Simulation summary

PtAu4Ag (Cmc21) by hybrid DFT (HSE06) → calculated band gap 0.00 eV
IrNi (#166), Cu substitutional on Ni (CuNi), 1/16 substitution by DFT (r2SCAN) → substitution energy 0.16 eV
Sc2C (discandium carbide) (#166) by HISS (remark: doubtful) → calculated smallest direct gap 0.595 eV
BaPd5Ga2 (#71) by hybrid DFT (HSE06) → calculated band gap 0.00 eV
(110) V3AsN surface (#63), film thickness 8.8 Å by optB88-vdW → calculated band gap 0.00 eV; vs experiment: bulk V3AsN (filled Re3B type, Cmcm): band gap = 0 eV (a metal, no gap)
Ca3Ga4Al2 (#12), neutral Ca vacancy (VCa) (12-fold site), 27-atom supercell by DFT (r2SCAN) → density of states within about 0.4 eV of the Fermi level 0.342 states/eV per atom
Co4Fe4PdPt3Ni4 (#12) by hybrid DFT (HSE06) (remark: doubtful: it includes the strain energy of another functional's geometry) → formation energy -0.30 eV/atom
(100) LaPtGa2Al surface (#44), film thickness 4.3 Å by hybrid DFT (HSE06) → density of states within about 0.2 eV of the Fermi level 0.744 states/eV per atom
(110) Co7Ga3 surface (#12), film thickness 7.6 Å by DFT (PBEsol) → calculated band gap 0.00 eV
Zr2Co12GaSi6 (#6), short dopant–dopant distance by DFT (r2SCAN) → shortest distance between the two Ga atoms 3.190 Å
Nb2S3 (#12) by DFT (PBEsol) → density 5.447 g/cm³, mean distance to the nearest neighbour 2.458 Å, lattice constant a 13.30 Å, lattice constant b 3.270 Å, lattice constant c 9.605 Å, β of the conventional cell 124.6 °; vs experiment: Nb2S3 (phase not stated): density = 6 g/cm³ (x-ray)
(010) Ca2Ir2InSn3 surface (#8), film thickness 8.7 Å by HSE12s (remark: doubtful: it includes the strain energy of another functional's geometry) → surface energy 1.18 J/m2
Sb6TeO12 (#148) by SOGGA11 (remark: doubtful: it includes the strain energy of another functional's geometry) → formation energy -0.82 eV/atom
Al4PAsSb2 (Cm), (010) surface, 8.3 Å film by hybrid DFT (HSE06) → calculated smallest direct gap 1.832 eV
In5GaAl3As9 (#1), short dopant–dopant distance by DFT (PBEsol) → interaction energy of the pair (negative for attraction) -0.001 eV
(010) Pd2Sn surface (#62), film thickness 8.7 Å by DFT (PBEsol) → surface energy 1.31 J/m2
V2OF4 (#15) by DFT (LDA) (remark: doubtful: it includes the strain energy of another functional's geometry) → formation energy -2.83 eV/atom
IrSn (P-3m1), Ge substituting for Ir, 1 in 18 by DFT (r2SCAN) (remark: doubtful) → substitution energy 0.80 eV
CeHg3 (#194) by PBEsol+SOC → net magnetic moment 0.19 μB/atom
ordered WSe0.5Te1.5, neutral Te-on-Se antisite defect (TeSe) in a sheet, 36-atom supercell, referenced to the pure elements by DFT (PBEsol) → formation energy 0.67 eV
Pt3Ag2, (0001)-cut slab, around 12 angstroms thick, outermost platinum swapped out for ruthenium by DFT (LDA) → net magnetic moment 0.30 μB/atom
ordered MoSe1.5Te0.5, neutral Te vacancy (VTe) in a sheet, 36-atom supercell by DFT (r2SCAN) (remark: doubtful) → ionization energy 5.64 eV
scheelite lithium yttrium tetrafluoride, neutral Li-on-Y antisite defect (LiY), 24-atom supercell by DFT (LDA) → net spin moment of the cell 2.001 μB, largest spin moment on one atom 0.452 μB
SrGa6 (#123) by HISS → density of states within about 0.4 eV of the Fermi level 0.240 states/eV per atom